DFT results

gas-phase protolysis NbH3Cp2 + N2H4 → NbH2(NH2NH)Cp2 + H2 | ωB97X-D3(BJ) | entropy of reaction at 298 K and 1 bar: -35.0 J/(mol K) | ΔZPE of reaction: -20.9 kJ/mol
MoO2Cl2 + CH3SH → MoO2(CH3S)Cl + HCl (gas-phase protonolysis) | ωB97X-D3(BJ) | entropy of reaction at 298 K and 1 bar: -9.8 J/(mol K) | ΔZPE of reaction: -4.1 kJ/mol